Ba3GeO (space group Pm-3m) was studied in PBEsol, where its formation energy per atom equals -1.38 eV atom⁻¹.
AgC2F6O6SSe (space group P1) was studied in r2SCAN (remark: doubtful: it includes the strain energy of another functional's geometry), where its formation energy per atom equals -1.18 eV atom⁻¹.
Within PBEsol, YScPt (space group P4/nmm) is found to have a formation energy per atom of -0.89 eV atom⁻¹.
Within PBEsol, Al5AsN4 (space group I-4m2) is found to have a formation energy per atom of -1.05 eV atom⁻¹.
GeMgN2 (space group P3m1) was studied in PET-MAD-S 1.6 (machine-learned potential), where its formation energy per atom equals -0.54 eV atom⁻¹.
Within MACE-MPA-0 (machine-learned potential), CuNiZr4 (space group I422) is found to have a formation energy per atom of -0.21 eV atom⁻¹.
Within MS-B86bl, CuTiZr (space group I4mm) is found to have a formation energy per atom of -0.13 eV atom⁻¹.
Within HSE06, Mo4Ni3 (space group P6/mmm) (remark: doubtful: it includes the strain energy of another functional's geometry) is found to have a formation energy per atom of 0.20 eV atom⁻¹.
FH2K2Rb (space group I4/mmm) was studied in rSCAN, where its formation energy per atom equals -1.13 eV atom⁻¹.
Within optB88-vdW, Hf2PtS4Se2 (space group P3m1) (remark: doubtful: it includes the strain energy of another functional's geometry) is found to have a formation energy per atom of -1.29 eV atom⁻¹.
Within LDA, AsN2SbTi4 (space group P-6m2) is found to have a formation energy per atom of -1.44 eV atom⁻¹.
BaCl6Na2Sn (space group R3) was studied in PBEsol, where its formation energy per atom equals -1.82 eV atom⁻¹.
Within r2SCAN+D3(BJ)+SOC, Zr2HgN (space group Cmcm) is found to have a formation energy per atom of -1.24 eV atom⁻¹.
Within MACE-MPA-0 (machine-learned potential), CuPt3 (space group P4/mmm) is found to have a formation energy per atom of -0.08 eV atom⁻¹.
CaLuZn4 (space group F-43m) was studied in LDA, where its formation energy per atom equals -0.29 eV atom⁻¹.
O4SnV (space group I41md) was studied in GAM, where its formation energy per atom equals -1.66 eV atom⁻¹.
AgCdICl2 (space group Cm) was studied in LDA, where its formation energy per atom equals -0.86 eV atom⁻¹.
Within MACE-MPA-0 (machine-learned potential), SbZn7 (space group P-6m2) is found to have a formation energy per atom of 0.10 eV atom⁻¹.
ordered SrMg0.5Cd1.5InSn (space group C2) was studied in PET-OMAD-S (machine-learned potential), where its formation energy per atom equals -0.38 eV atom⁻¹.
Within LAK, Au2Pt3 (space group P-3m1) (remark: doubtful: it includes the strain energy of another functional's geometry) is found to have a formation energy per atom of 0.09 eV atom⁻¹.
AlGe2MgY (space group P3m1) was studied in r2SCAN+SOC, where its formation energy per atom equals -0.59 eV atom⁻¹.
BaS2 (space group I4/mcm) was studied in LDA, where its formation energy per atom equals -1.71 eV atom⁻¹.
AlO2V (space group R-3m) was studied in HSE06 (remark: doubtful: the cells may be in different spin or electronic states, so their differences needn't come from the stated change), where its formation energy per atom equals -1.91 eV atom⁻¹.
Pt3Se4Te2 (space group C2/m) was studied in optB88-vdW, where its formation energy per atom equals -0.36 eV atom⁻¹.
Within PET-OMat-S (machine-learned potential), PtY3Zn2 (space group P-3m1) is found to have a formation energy per atom of -0.68 eV atom⁻¹.
CsCuO (space group Cmcm) was studied in r2SCAN, where its formation energy per atom equals -1.09 eV atom⁻¹.
Within HSE06, NiPTi (space group P63/mmc) is found to have a formation energy per atom of -1.02 eV atom⁻¹.
Within RPA@r2SCAN, IrIn2 (space group P4/mmm) is found to have a formation energy per atom of -0.20 eV atom⁻¹.
Within SCAN, F6RbTa (space group Fm-3m) is found to have a formation energy per atom of -3.45 eV atom⁻¹.
Within RPA@r2SCAN, BN (space group P63/mmc) (started as NiAs type) is found to have a formation energy per atom of 0.61 eV atom⁻¹. Experimentally, BN (phase not stated) has a formation enthalpy of -59.97 kcal/mol (298 K, crystalline, fluorine bomb calorimetry).
Cd2SeTe2Zn (space group I-4m2) was studied in PBEsol+D3, where its formation energy per atom equals -0.40 eV atom⁻¹.
Within PBEsol, BaPtSi3 (space group I4mm) is found to have a formation energy per atom of -0.71 eV atom⁻¹.